HSE06 gives MgFeO$_2$ in I4$_1$/amd a theoretical direct band gap of 2.94 eV, a D$_{calc}$ of 4.80 g/cm^3 and an E$_{hull}$ (compound itself excluded from the hull) of 9 meV per atom.

vdW-DF-cx gives SrBi$_2$Se$_4$ in R-3m a theoretical direct band gap of 0.52 eV.

r²SCANh gives MgNi$_2$O$_4$ in Imma a theoretical direct band gap of 2.08 eV, a D$_{calc}$ of 4.97 g/cm^3 and an E$_{hull}$ (compound itself excluded from the hull) of 4 meV per atom.

r²SCAN predicts that orthorhombic CaZrO$_3$ in Pnma has a theoretical direct band gap of 4.58 eV.